{"compound": "Al₁₂MoCrTi₂", "space_group": "P4/mmm", "method": "PET-OMat-S (machine-learned potential)", "remark": "without LO-TO splitting", "ω_max(Γ) [cm^-1]": 368}